First-principles data

[r²SCAN] monoclinic HfO2 in P21/c, Nb on Hf's site, charge +1, atom: Hf with 7 O at 2.04 to 2.22 Å, 3.9 Å from the defect: Bader charge of Hf (ground state) = 2.66 e, change in the Bader charge of Hf (from the perfect crystal) = 0.01 e